Computed values

* PbCe2CaN (space group P4/mmm): r2SCAN meta-GGA net magnetization 0.5 Bohr magnetons per atom
* In5Ru4Np3 (space group P4/mmm): DFT (PBE) net magnetization 0.8 Bohr magnetons per atom